Q: What does transition-state theory on RPBE with r2SCAN+rVV10's prefactor give for a W adatom on Ir(100) (remark: the same calculation in r2SCAN+rVV10 missed its lab check on barriers)?
A: The jump rate per path along the easiest diffusion direction at 25 °C is 4.5e-15 s⁻¹, the jump rate per path along the easiest diffusion direction at 100 °C is 1.1e-09 s⁻¹, the jump rate per path along the easiest diffusion direction at 250 °C is 0.0014 s⁻¹ and the jump rate per path along the easiest diffusion direction at 400 °C is 3.4 s⁻¹.

Task: estimate the transition-state theory on RPBE with r2SCAN+rVV10's prefactor result for a lone Ru adatom on the Zr-alloyed Cu(111) surface, with Zr in 25% of top-layer sites (remark: not checked against measurements; the adatom is metastable, as it's lower once it enters or rearranges the surface; the added element's arrangement is assumed).
Answer: jump rate per path along the easiest diffusion direction at 25 °C 9.1e+07 s⁻¹, jump rate per path along the easiest diffusion direction at 100 °C 6.8e+08 s⁻¹, jump rate per path along the easiest diffusion direction at 250 °C 6.8e+09 s⁻¹ and jump rate per path along the easiest diffusion direction at 400 °C 2.4e+10 s⁻¹

Q: What does transition-state theory on RPBE with r2SCAN+rVV10's prefactor give for a single Ir adatom on Mo(110) under 3% of biaxial compression (remark: not checked against measurements)?
A: The jump rate per path along the easiest diffusion direction at 25 °C is 0.16 s⁻¹, the jump rate per path along the easiest diffusion direction at 100 °C is 66 s⁻¹, the jump rate per path along the easiest diffusion direction at 250 °C is 61000 s⁻¹ and the jump rate per path along the easiest diffusion direction at 400 °C is 2.7e+06 s⁻¹.

Task: estimate the transition-state theory on RPBE with rev-vdW-DF2's prefactor result for a single Al atom adsorbed on the bare Ta-terminated θ-TaN(0001) surface (remark: the same calculation in r2SCAN+rVV10 missed its lab check on barriers).
Answer: jump rate per path along the easiest diffusion direction at 25 °C 4.4e+09 s⁻¹, jump rate per path along the easiest diffusion direction at 100 °C 1.7e+10 s⁻¹ and jump rate per path along the easiest diffusion direction at 250 °C 7.9e+10 s⁻¹

Q: What does transition-state theory on r2SCAN+rVV10 give for a Co adatom on Os(0001) (remark: this method missed its lab check on barriers)?
A: The jump rate per path along the easiest diffusion direction at 25 °C is 1.3e+08 s⁻¹, the jump rate per path along the easiest diffusion direction at 100 °C is 9.9e+08 s⁻¹, the jump rate per path along the easiest diffusion direction at 250 °C is 9.9e+09 s⁻¹ and the jump rate per path along the easiest diffusion direction at 400 °C is 3.6e+10 s⁻¹.

Q: What does transition-state theory on RPBE give for a lone Ir adatom on 3% biaxially compressed Co(0001) (remark: not checked against measurements; only a scale, as the barrier is under 3 kT)?
A: The jump rate per path along the easiest diffusion direction at 250 °C is 1.2e+11 s⁻¹ and the jump rate per path along the easiest diffusion direction at 400 °C is 2.2e+11 s⁻¹.

Task: estimate the transition-state theory on PBEsol with r2SCAN+rVV10's prefactor result for a lone Cu ad-atom directly on GaN(10-10), with no layer in between (remark: the same calculation in r2SCAN+rVV10 missed its lab check on barriers).
Answer: jump rate per path along the easiest diffusion direction at 25 °C 330 s⁻¹, jump rate per path along the easiest diffusion direction at 100 °C 38000 s⁻¹, jump rate per path along the easiest diffusion direction at 250 °C 8.4e+06 s⁻¹ and jump rate per path along the easiest diffusion direction at 400 °C 1.7e+08 s⁻¹

Task: estimate the transition-state theory on PBEsol with r2SCAN+rVV10's prefactor result for a lone Cu adatom on the Mg-alloyed W(110) surface, with Mg in 25% of top-layer sites (remark: not checked against measurements; the added element's arrangement is assumed).
Answer: jump rate per path along the easiest diffusion direction at 25 °C 0.0086 s⁻¹, jump rate per path along the easiest diffusion direction at 100 °C 7.6 s⁻¹, jump rate per path along the easiest diffusion direction at 250 °C 17000 s⁻¹ and jump rate per path along the easiest diffusion direction at 400 °C 1.3e+06 s⁻¹

Task: estimate the transition-state theory on rev-vdW-DF2 result for an isolated Au adatom on O-terminated TiN(111) (a full O monolayer in place of the next N layer) (remark: the same calculation in r2SCAN+rVV10 missed its lab check on barriers; the adatom is metastable, as it's lower once it enters or rearranges the surface; an idealized termination; the prefactor is assumed, and may be tenfold off).
Answer: jump rate per path along the easiest diffusion direction at 25 °C 3.4e+10 s⁻¹ and jump rate per path along the easiest diffusion direction at 100 °C 1.2e+11 s⁻¹

Q: What does transition-state theory on r2SCAN+rVV10 give for a Ti adatom on Ag(111) (remark: this method missed its lab check on barriers; only a scale, as the barrier is under 3 kT)?
A: The jump rate per path along the easiest diffusion direction at 25 °C is 6.3e+11 s⁻¹, the jump rate per path along the easiest diffusion direction at 100 °C is 7.7e+11 s⁻¹, the jump rate per path along the easiest diffusion direction at 250 °C is 9.7e+11 s⁻¹ and the jump rate per path along the easiest diffusion direction at 400 °C is 1.1e+12 s⁻¹.

Q: What does transition-state theory on rev-vdW-DF2 give for a single H adatom on bare rutile TiO2(110) (remark: the same calculation in r2SCAN+rVV10 missed its lab check on barriers; depends on the slab's thickness; the prefactor is assumed, and may be tenfold off)?
A: The jump rate per path along the easiest diffusion direction at 25 °C is 1.4e-06 s⁻¹, the jump rate per path along the easiest diffusion direction at 100 °C is 0.0099 s⁻¹, the jump rate per path along the easiest diffusion direction at 250 °C is 260 s⁻¹ and the jump rate per path along the easiest diffusion direction at 400 °C is 77000 s⁻¹.

Task: estimate the transition-state theory on RPBE with r2SCAN+rVV10's prefactor result for a Mo adatom on Ru(0001) (remark: the same calculation in r2SCAN+rVV10 missed its lab check on barriers).
Answer: jump rate per path along the easiest diffusion direction at 25 °C 1100 s⁻¹, jump rate per path along the easiest diffusion direction at 100 °C 89000 s⁻¹, jump rate per path along the easiest diffusion direction at 250 °C 1.3e+07 s⁻¹ and jump rate per path along the easiest diffusion direction at 400 °C 2e+08 s⁻¹

Q: What does transition-state theory on r2SCAN+rVV10 with PBEsol's prefactor give for a single Cu adatom on Pd(111) (remark: this method missed its lab check on barriers; the slab's magnetism may be an artefact)?
A: The jump rate per path along the easiest diffusion direction at 25 °C is 1.6e+10 s⁻¹ and the jump rate per path along the easiest diffusion direction at 100 °C is 4.4e+10 s⁻¹.

Task: estimate the transition-state theory on RPBE with rev-vdW-DF2's prefactor result for a single Mo atom adsorbed on the pristine β-Mo2N(001) surface (remark: the same calculation in r2SCAN+rVV10 missed its lab check on barriers; the adatom is metastable, as it's lower once it enters or rearranges the surface).
Answer: jump rate per path along the easiest diffusion direction at 25 °C 150 s⁻¹, jump rate per path along the easiest diffusion direction at 100 °C 16000 s⁻¹, jump rate per path along the easiest diffusion direction at 250 °C 3.2e+06 s⁻¹ and jump rate per path along the easiest diffusion direction at 400 °C 6.1e+07 s⁻¹

Task: estimate the transition-state theory on r2SCAN+rVV10 with PBEsol's prefactor result for an isolated Rh adatom on Rh(111) with 0.25 ML of Ag substituted into the surface layer (remark: not checked against measurements; functionals disagree on its spin; the slab's magnetism may be an artefact; the added element's arrangement is assumed).
Answer: jump rate per path along the easiest diffusion direction at 25 °C 0.011 s⁻¹, jump rate per path along the easiest diffusion direction at 100 °C 8.3 s⁻¹, jump rate per path along the easiest diffusion direction at 250 °C 16000 s⁻¹ and jump rate per path along the easiest diffusion direction at 400 °C 1e+06 s⁻¹

Task: estimate the transition-state theory on r2SCAN+rVV10 result for a single Cu adatom on a monolayer of Cu adopting the in-plane lattice of Ta(110) (remark: not checked against measurements; the search for paths was incomplete; the adatom is metastable, as it's lower once it enters or rearranges the surface; a saddle lies slightly off the traced path; the adatom is partly embedded, or the surface buckles under it; the added element's arrangement is assumed; the prefactor is assumed, and may be tenfold off; only a scale, as the barrier is under 3 kT).
Answer: jump rate per path along the easiest diffusion direction at 250 °C 1.1e+12 s⁻¹ and jump rate per path along the easiest diffusion direction at 400 °C 2.3e+12 s⁻¹

Q: What does transition-state theory on r2SCAN+rVV10 give for a single Rh adatom on 1L-MoS2 (remark: this method missed its lab check on barriers)?
A: The jump rate per path along the easiest diffusion direction at 25 °C is 0.47 s⁻¹, the jump rate per path along the easiest diffusion direction at 100 °C is 200 s⁻¹, the jump rate per path along the easiest diffusion direction at 250 °C is 190000 s⁻¹ and the jump rate per path along the easiest diffusion direction at 400 °C is 8.9e+06 s⁻¹.

Q: What does transition-state theory on r2SCAN+rVV10 give for a lone Ru ad-atom directly on TiC(100), with no layer in between (remark: this method missed its lab check on barriers)?
A: The jump rate per path along the easiest diffusion direction at 25 °C is 140000 s⁻¹, the jump rate per path along the easiest diffusion direction at 100 °C is 4.7e+06 s⁻¹, the jump rate per path along the easiest diffusion direction at 250 °C is 2.6e+08 s⁻¹ and the jump rate per path along the easiest diffusion direction at 400 °C is 2.4e+09 s⁻¹.

Q: What does transition-state theory on PBEsol with r2SCAN+rVV10's prefactor give for atomic Cu on a single SnS2 sheet (1T polytype, isolated adatom) (remark: the same calculation in r2SCAN+rVV10 missed its lab check on barriers)?
A: The jump rate per path along the easiest diffusion direction at 25 °C is 4700 s⁻¹, the jump rate per path along the easiest diffusion direction at 100 °C is 330000 s⁻¹, the jump rate per path along the easiest diffusion direction at 250 °C is 4.2e+07 s⁻¹ and the jump rate per path along the easiest diffusion direction at 400 °C is 6.2e+08 s⁻¹.

Task: estimate the transition-state theory on rev-vdW-DF2 with r2SCAN+rVV10's prefactor result for a single Pt adatom on bare β-Si3N4(0001) (remark: the same calculation in r2SCAN+rVV10 missed its lab check on barriers; the surface is metastable, as it has a lower form).
Answer: jump rate per path along the easiest diffusion direction at 25 °C 1.8e-25 s⁻¹, jump rate per path along the easiest diffusion direction at 100 °C 5.6e-18 s⁻¹, jump rate per path along the easiest diffusion direction at 250 °C 2e-09 s⁻¹ and jump rate per path along the easiest diffusion direction at 400 °C 0.00011 s⁻¹

Q: What does transition-state theory on r2SCAN+rVV10 with PBEsol's prefactor give for an isolated Ir adatom on Ti(0001) under 3% biaxial tensile strain (remark: not checked against measurements)?
A: The jump rate per path along the easiest diffusion direction at 25 °C is 1.1e+09 s⁻¹, the jump rate per path along the easiest diffusion direction at 100 °C is 5.2e+09 s⁻¹, the jump rate per path along the easiest diffusion direction at 250 °C is 3e+10 s⁻¹ and the jump rate per path along the easiest diffusion direction at 400 °C is 8e+10 s⁻¹.

Q: What does transition-state theory on PBEsol give for atomic In on single-layer graphene (isolated adatom) (remark: the same calculation in r2SCAN+rVV10 missed its lab check on barriers; the prefactor is assumed, and may be tenfold off; only a scale, as the barrier is under 3 kT)?
A: The jump rate per path along the easiest diffusion direction at 250 °C is 1.1e+12 s⁻¹ and the jump rate per path along the easiest diffusion direction at 400 °C is 2.4e+12 s⁻¹.

Task: estimate the transition-state theory on rev-vdW-DF2 result for a single Au adatom on bare α-quartz SiO2(0001), closed by siloxane bridges (remark: the same calculation in r2SCAN+rVV10 missed its lab check on barriers; the prefactor is assumed, and may be tenfold off; only a scale, as the barrier is under 3 kT).
Answer: jump rate per path along the easiest diffusion direction at 25 °C 2e+12 s⁻¹, jump rate per path along the easiest diffusion direction at 100 °C 3.2e+12 s⁻¹, jump rate per path along the easiest diffusion direction at 250 °C 5.7e+12 s⁻¹ and jump rate per path along the easiest diffusion direction at 400 °C 8.5e+12 s⁻¹